DFT results

Dy2IrRu3Si4 (dysprosium iridium ruthenium silicide) (C222); PBEsol; density ρ: 9.539 g cm⁻³; mean NN distance: 2.513 Å; lattice parameter along the a axis: 5.819 Å; b-axis length: 9.590 Å; lattice constant c: 5.819 Å; mean nearest-neighbour (NN) distance of ruthenium for a coordination number of 4: 2.357 Å
La2Pd3Pt9Sb2 (lanthanum palladium platinum antimonide) (I4/mmm); r²SCAN; density ρ: 15.30 g cm⁻³; mean NN distance: 2.839 Å; lattice parameter along the a axis: 5.862 Å; lattice constant c: 16.40 Å; mean nearest-neighbour (NN) distance of palladium for a coordination number of 12: 2.902 Å; mean nearest-neighbour (NN) distance of platinum for a coordination number of 12: 2.928 Å